First-principles data

Within LDA+U, samarium iridium germanide (SmIr2Ge2) [I4/mmm] is found to have a density of states within about 0.2 eV of the Fermi level of 0.430 states/eV per atom, a spin polarisation near the Fermi level of 26.52 % and a largest spin moment on one atom of 5.674 μB.
Within SCAN, chromium tungsten antimonide (CrWSb4) [I422] is found to have a density of states within about 0.4 eV of the Fermi level of 0.587 states/eV per atom, a spin polarisation near the Fermi level of 2.65 % and a largest spin moment on one atom of 3.284 μB.